Calculated properties

fluorinated bixbyite In2O3(111), with 3.4 F per nm², ligand transfer F* + AlH(CH3)2 → H* + AlF(CH3)2, which hands H to a top In atom (originally bonded to 3 O and 3 F), 1.78 nm² cell | r2SCAN+rVV10 | net Bader charge on the reacting In atom at the saddle point: 1.76 e | net Bader charge on the reacting F atom at the saddle point: -0.83 e | net Bader charge on the reacting Al atom at the saddle point: 2.42 e | net Bader charge on the reacting H atom at the saddle point: -0.45 e